Simulation summary

Crystal & Symmetry & Theory & Result \\
\hline
CsRbAuCl & R3m & PBEsol & hole eff. mass (directional harmonic avg.) 2.941 m0; polycrystalline shear modulus in the Voigt-Reuss-Hill approximation 5.89 GPa; aggregate Young's modulus Y (VRH) 15.32 GPa; elastic stiffness c11 19.64 GPa; elastic stiffness c12 7.09 GPa \\
BaHfP2 & R-3m & PBEsol & formation energy -1.15 eV/atom \\